The etch step *GaF + *NH + HF(g) → *GaF-F + *NH-H (HF splitting its H-F bond over GaF and NH) on GaN(10-10), with one F on each top Ga and one H on each top N (0.99 nm² cell) was studied in r2SCAN+rVV10, where its Ga-F distance at the transition state (a bond that the reaction forms) equals 2.02 Å, its N-H distance at the transition state (a bond that the reaction forms) equals 1.24 Å, its fluorine–hydrogen separation in the transition state for the bond that breaks equals 1.16 Å and its lower limit of the transition-state imaginary vibrational frequency equals 485 cm-1.